| Formula | Space group | Method | Mean atomic volume [Å³/atom] |
|---|---|---|---|
| RbCuCoF7 | P21 | r2SCAN+U | 13.6 |